Simulation summary

1. gamma-GeSe4Sr2: r2SCAN+rVV10 net spin moment 0.00 μB per atom
2. BeNbSi (P6_3/mmc): PBEsol, Reuss's bound at 300 K Reuss-averaged bulk modulus at 300 K (PBEsol) 172 GPa
3. Sb2O3 (Pccn): r2SCAN with independent particles and HSE06's gap independent-particle electronic dielectric constant 4.68, constringence 17.4, difference in optical absorption threshold between polarizations 0.40 eV, photovoltaic efficiency limit for an absorber thickness of 500 nm 1.9 %, optical absorption coefficient α at 589 nm 0.00 per μm
4. AuO3Tl (Pnma): r²SCAN ΔH_f -0.46 eV per atom
5. La2CdSe4 (I-42d): r2SCAN+rVV10 volumetric mass density 6.42 g/cm3, energy above the convex hull of competing phases 74 meV per atom, energy of cohesion 4.76 eV per atom [experiment: La2CdSe4 (Th3P4 type, I-43d): density = 6.5 g/cm³]
6. Rb4NaBi2 (R-3m): r2SCAN+rVV10 calculated VBM–CBM gap 0.00 eV
7. Ir2TaZn (Fm-3m): GGA-PBE ΔH_f -0.42 eV per atom
8. GePtS (Pca2_1): HSE calculated VBM–CBM gap 1.38 eV